Computed values

compound  symmetry  system  functional  remark  surface energy [J/m²]
In5Te2SeS2(11-20)  R-3m  4.1 Å thick layer  r²SCAN  -  0.1
LaRuGe3(100)  I4mm  6.6 Å thick layer  r2SCAN+SOC  doubtful: it includes the strain energy of another functional's geometry  1.2